WC predicts that MoTa5C3N3 in Imm2, No. 44 has a density of states within about 0.4 eV of the Fermi level of 0.264 states/eV per atom.
r2SCAN meta-GGA predicts that HfZr3Cu2 in P2/m has a density of states within about 0.4 eV of the Fermi level of 0.613 states/eV per atom.
r2SCAN+D3(BJ) gives Sn2CuAu in P3m1, No. 156 (-3.6% equibiaxial strain in (0001)) a density of states within about 0.4 eV of the Fermi level of 0.322 states/eV per atom.
DFT (PBEsol) predicts that Ti4ZrHfN6 in C2, No. 5 ([001], [010] shear strain component = +2.25%) has a density of states within about 0.4 eV of the Fermi level of 0.406 states/eV per atom, an energy relative to the unstrained cell of 2.718 meV/atom and a shear stress of 3.956 GPa.
DFT (PBEsol) predicts that W3TaSi8 in Cmmm, No. 65 (remark: doubtful: the k-mesh, or the interpolation on it, may be too coarse) has a density of states within about 0.4 eV of the Fermi level of 0.233 states/eV per atom.
r2SCAN meta-GGA predicts that Ni2CoPtSi8 in Cm, No. 8 has a density of states within about 0.4 eV of the Fermi level of 0.165 states/eV per atom.
r2SCAN meta-GGA gives Ti3Mo3Al2C4 in P3m1 (at 5 GPa) a density of states within about 0.4 eV of the Fermi level of 0.394 states/eV per atom.
DFT (PBEsol) predicts that FePtCo6 in Cmcm has a density of states within about 0.4 eV of the Fermi level of 1.182 states/eV per atom, a spin polarisation near the Fermi level of -51.93 % and a largest spin moment on one atom of 2.588 μB.
DFT (PBE) predicts that WMo2N3 in P-3m1 (+2% uniaxial strain along [0001]) has a density of states within about 0.4 eV of the Fermi level of 0.499 states/eV per atom.
DFT (PBE) gives Sc5Ru3 in P63/mcm a density of states within about 0.4 eV of the Fermi level of 0.727 states/eV per atom.
In experiments on unstrained IrNa2O3 (C2/m), the ordered moment is 0.22 μB (for Ir, zigzag order, neutron diffraction). DFT (PBEsol) gives honeycomb IrNa2O3 (-2.4% [010] uniaxial strain) a density of states within about 0.4 eV of the Fermi level of 0.478 states/eV per atom, a spin polarisation near the Fermi level of -38.97 %, a largest spin moment on one atom of 0.442 μB, an energy relative to the unstrained cell of 2.614 meV/atom and a uniaxial stress, positive in tension of -3.119 GPa.
vdW-DF-cx predicts that PdFe2Ru in P4/mmm, No. 123 (remark: doubtful) has a density of states within about 0.4 eV of the Fermi level of 1.221 states/eV per atom and a largest spin moment on one atom of 2.984 μB.
DFT (PBE) gives SrBa3Si8 in Cmmm, No. 65 (+1.6% equibiaxial strain in (001)) a density of states within about 0.4 eV of the Fermi level of 0.466 states/eV per atom.
DFT-LDA gives HfSi in Cmmm, No. 65 (Cmmm starting structure) a density of states within about 0.4 eV of the Fermi level of 0.521 states/eV per atom.
r2SCAN meta-GGA gives SnIn6Au2 in P-3m1, No. 164 (ε_biax = +2.4% in the (0001) plane, all other strains zero) (remark: doubtful) a density of states within about 0.4 eV of the Fermi level of 0.327 states/eV per atom and an energy relative to the unstrained cell of 11.13 meV/atom.
DFT (PBE) gives FeCr5Se3Te3 in P3m1, No. 156 (-1% equibiaxial strain in (0001)) a density of states within about 0.4 eV of the Fermi level of 0.698 states/eV per atom, a spin polarisation near the Fermi level of 20.71 % and a largest spin moment on one atom of 3.590 μB.